r2SCAN+rVV10 run on amorphous 37La2O3·51.9TiO2·11.1Sc2O3 (remark: a learned potential made the glass) finished: material density = 5.299 g/cm³, Young's modulus of elasticity = 99.3 GPa, cation coordination number (mean) = 6.42, bond length (mean) = 2.285 Å, formation energy relative to the pure elements = -3.65 eV per atom
a learned potential run on amorphous 95SiO2·5TiO2 finished: mass density ρ_m = 2.198 g/cm³, number density = 65.00 atoms/nm³, mean coordination number (CN) of cations = 4.007
r2SCAN+rVV10 run on amorphous 66.7ZrO2·16.7Bi2O3·16.7Nb2O5 (remark: a learned potential made the glass) finished: material density = 6.007 g/cm³, Young's modulus of elasticity = 92.3 GPa, cation coordination number (mean) = 5.99, bond length (mean) = 2.132 Å, formation energy relative to the pure elements = -2.95 eV per atom
r2SCAN+rVV10 run on amorphous Ge28As22Sb5Se45 (remark: a learned potential made the glass) finished: material density = 4.649 g/cm³, Young's modulus of elasticity = 24.1 GPa, CN_avg = 2.83, bond length (mean) = 2.457 Å, formation energy relative to the pure elements = -0.100 eV per atom
r2SCAN+rVV10 run on amorphous 67.5SiO2·25La2O3·7.5SrO (remark: a learned potential made the glass) finished: material density = 4.358 g/cm³, Young's modulus of elasticity = 77.7 GPa, cation coordination number (mean) = 5.45, bond length (mean) = 2.162 Å, formation energy relative to the pure elements = -3.36 eV per atom
r2SCAN+rVV10 run on amorphous Ge9Se41S50 (remark: a learned potential made the glass) finished: material density = 3.160 g/cm³, Young's modulus of elasticity = 10.6 GPa, CN_avg = 2.18, bond length (mean) = 2.231 Å, formation energy relative to the pure elements = 0.00552 eV per atom
r2SCAN+rVV10 run on amorphous Si0.66La0.34O1.447N0.255 (remark: a learned potential made the glass) finished: material density = 4.111 g/cm³, Young's modulus of elasticity = 89.0 GPa, cation coordination number (mean) = 5.11, bond length (mean) = 2.082 Å, formation energy relative to the pure elements = -2.96 eV per atom
r2SCAN+rVV10 run on amorphous B0.44Si0.3Al0.26O1.139N0.34 (remark: a learned potential made the glass) finished: material density = 2.425 g/cm³, Young's modulus of elasticity = 83.3 GPa, cation coordination number (mean) = 3.62, bond length (mean) = 1.613 Å, formation energy relative to the pure elements = -2.35 eV per atom
r²SCAN run on amorphous Ca59Zr20Mg16P5 (remark: a learned potential made the glass) finished: material density = 2.312 g/cm³, CN_avg = 12.1, bond length (mean) = 3.611 Å, formation energy relative to the pure elements = -0.0136 eV per atom
r2SCAN+rVV10 run on amorphous 28.6Nb2O5·42.9HfO2·14.3La2O3·14.3TiO2 (remark: a learned potential made the glass) finished: material density = 6.217 g/cm³, Young's modulus of elasticity = 96.2 GPa, cation coordination number (mean) = 6.28, bond length (mean) = 2.141 Å, formation energy relative to the pure elements = -3.35 eV per atom
r2SCAN+rVV10 run on amorphous Ge31Se69 (remark: a learned potential made the glass) finished: material density = 4.140 g/cm³, Young's modulus of elasticity = 15.5 GPa, CN_avg = 2.62, bond length (mean) = 2.378 Å, formation energy relative to the pure elements = -0.183 eV per atom
r2SCAN+rVV10 run on amorphous 54.9ZrO2·35.2TiO2·9.9Bi2O3 (remark: a learned potential made the glass) finished: material density = 5.806 g/cm³, Young's modulus of elasticity = 113 GPa, cation coordination number (mean) = 6.20, bond length (mean) = 2.114 Å, formation energy relative to the pure elements = -3.20 eV per atom
r2SCAN+rVV10 run on amorphous Ge10Se90 (remark: a learned potential made the glass) finished: material density = 4.217 g/cm³, Young's modulus of elasticity = 12.2 GPa, CN_avg = 2.20, bond length (mean) = 2.368 Å, formation energy relative to the pure elements = 9.53e-05 eV per atom
r²SCAN run on amorphous Ta50B37Mo13 (remark: a learned potential made the glass) finished: material density = 13.19 g/cm³, CN_avg = 11.5, bond length (mean) = 2.679 Å, formation energy relative to the pure elements = -0.249 eV per atom
r2SCAN+rVV10 run on amorphous Ge15Sb22Te13S50 (remark: a learned potential made the glass) finished: material density = 3.974 g/cm³, Young's modulus of elasticity = 18.0 GPa, CN_avg = 2.57, bond length (mean) = 2.456 Å, formation energy relative to the pure elements = -0.195 eV per atom
r²SCAN run on amorphous Co78P22 (remark: a learned potential made the glass) finished: material density = 8.051 g/cm³, CN_avg = 11.9, bond length (mean) = 2.481 Å, formation energy relative to the pure elements = -0.125 eV per atom
r²SCAN run on amorphous Co73Hf5B22 (remark: a learned potential made the glass) finished: material density = 8.932 g/cm³, CN_avg = 12.0, bond length (mean) = 2.420 Å, formation energy relative to the pure elements = -0.0280 eV per atom
r2SCAN+rVV10 run on amorphous 77.2HfO2·17Al2O3·5.8ZrO2 (remark: a learned potential made the glass) finished: material density = 7.863 g/cm³, Young's modulus of elasticity = 157 GPa, cation coordination number (mean) = 5.97, bond length (mean) = 2.044 Å, formation energy relative to the pure elements = -3.59 eV per atom
r2SCAN+rVV10 run on amorphous 59.9SiO2·19.8La2O3·20.4TiO2 (remark: a learned potential made the glass) finished: material density = 4.132 g/cm³, Young's modulus of elasticity = 77.6 GPa, cation coordination number (mean) = 5.30, bond length (mean) = 2.089 Å, formation energy relative to the pure elements = -3.32 eV per atom
a learned potential run on amorphous 92.5SiO2·7.5Al2O3 finished: mass density ρ_m = 2.229 g/cm³, number density = 66.89 atoms/nm³, mean coordination number (CN) of cations = 4.002
r2SCAN+rVV10 run on amorphous Si0.56B0.44O0.746N0.689 (remark: a learned potential made the glass) finished: material density = 2.395 g/cm³, Young's modulus of elasticity = 117 GPa, cation coordination number (mean) = 3.55, bond length (mean) = 1.590 Å, formation energy relative to the pure elements = -1.82 eV per atom
r2SCAN+rVV10 run on amorphous 75ZrO2·25TiO2 (remark: a learned potential made the glass) finished: material density = 5.141 g/cm³, Young's modulus of elasticity = 141 GPa, cation coordination number (mean) = 6.36, bond length (mean) = 2.093 Å, formation energy relative to the pure elements = -3.58 eV per atom
r²SCAN run on amorphous W30Ni25P25Ta20 (remark: a learned potential made the glass) finished: material density = 13.27 g/cm³, CN_avg = 11.5, bond length (mean) = 2.699 Å, formation energy relative to the pure elements = -0.218 eV per atom
r²SCAN run on amorphous Co39Fe33B28 (remark: a learned potential made the glass) finished: material density = 7.660 g/cm³, CN_avg = 12.0, bond length (mean) = 2.392 Å, formation energy relative to the pure elements = -0.0201 eV per atom